DFT results

harmonic transition-state theory on optB88-vdW//rev-vdW-DF2 predicts that the reaction Al(CH3)2(Cp)* → Al(CH3)(Cp)* + CH3* on Al/Rh-terminated RhAl(110) (remark: the same calculation in rev-vdW-DF2 missed its lab check on barriers) has a decadic logarithm of the forward rate coefficient in s⁻¹ at 200 °C of 11.2, a decadic logarithm of the forward rate coefficient in s⁻¹ at 300 °C of 11.5, a decadic logarithm of the forward rate coefficient in s⁻¹ at 400 °C of 11.7, a log10 kb (s⁻¹ per site, unit coverages) at 300 °C of 9.6 and a log10 of the reactive sticking coefficient at 300 °C of 0.0. DFT-r2SCAN predicts that a Ga atom (with a share of the trapped electrons; neighbours O at 1.89 and 1.95 Å; H at 1.62 Å; nearest metal In at 2.61 Å; 1.59 Å from the defect) at an O vacancy holding one H (charge -1; as H on metal; the missing O was bonded to 1 In, 1 Ga and 1 Zn; nearest metals In at 1.5 Å, Ga at 1.6 Å, Ga at 2.6 Å, Ga at 3.5 Å and Ga at 3.6 Å) in amorphous-phase InGaZnO4 (remark: not checked against measurements; a learned potential made the glass; the structure isn't a minimum in HSE06; metals trap two of the electrons, and in HSE06 such forms are almost never as stable as charge +1; without the cell's charged background, about 0.2 eV higher per unit of positive charge; with the core hole its sign may differ) has a Ga 1s BE shift (initial state only) vs. mean Ga BE of the defect-free film of 0.05 eV and an initial-state ΔBE(Ga 1s) vs. the same atom without the defect of 0.22 eV. optB88-vdW//rev-vdW-DF2 gives NO* on Mo(110) (simulation cell of 1.12 nm² in the surface plane) (remark: at best metastable in rev-vdW-DF2; lies above a mixture of thinner and denser layers in rev-vdW-DF2) a mean energy of adsorption per adsorbed species at 15.2 nm⁻² (more negative = stronger binding, zero = unbound) of -2.42 eV. DFT-PBEsol gives the ledge along [001] on the (110)-oriented surface of Ta (elemental tantalum) (space group Im-3m, cubic) (non-reconstructed (320) vicinal slab, 1 ML step height, 11.6 Å terrace width) (remark: such dipoles came out smaller than the few measured ones) a step dipole moment per repeat unit (positive when it reduces the work function) of 0.450 D. rev-vdW-DF2 predicts that a (101) slab of Al3Ti (titanium trialuminide) (space group I4/mmm, tetragonal) (outer planes as cut: Ti/Al/Al/Al at depths of 0.0/0.9/1.8/2.6 Å, axes: 3.8 × 3.8 × 8.6 Å) (remark: not checked against measurements) has a workfunction of 3.4 eV. rev-vdW-DF2 gives the band of the umbrella of CH3 bonded to N (3 modes per cell) at the reacting site after the step Si-H* + Hf(NEtMe)4 → Si-Hf(NEtMe)3* + HNEtMe on Si(100)-(2×1), with one H on each dimer atom (1.2 nm² cell) (remark: not checked against measurements; the product may have lower forms) an out-of-plane IR intensity per cell of 0.2 km/mol. HISS + one-dimensional multiphonon theory with HSE06 coupling predicts that a vacancy of Ga in CuAu-I ordered InGaAs2 (space group P-4m2) (net spin 1 μB at charge -2 and 0 μB at charge -3) (remark: depends on where the coupling is taken; such values missed their lab check badly, and real capture can be far faster) has a direct multiphonon-emission cross section for conduction-band electron capture at 300 K, q = -2 of 4.3e-18 cm². HSE06-D3(BJ)//r2SCAN+rVV10 with a CCSD(T) cluster correction gives the etch step (*O)3Si(SH) + HF(g) + H2O(g) → (*O)3SiF + H2O(g) + H2S(g) (HF replacing SH, with H2O as the proton's relay) on hydroxylated α-cristobalite SiO2(101) (4.9 OH/nm², single silanols) (periodic slab with a lateral area of 1.63 nm²) (remark: not checked against measurements) a co-adsorption energy of the two reactant molecules (negative if bound) of -1.13 eV, a reaction energy from separated reactants to separated products of -0.78 eV, a final-state energy relative to the separated reactants (products still adsorbed) of -1.67 eV and a total desorption energy of the two gaseous products of 0.89 eV.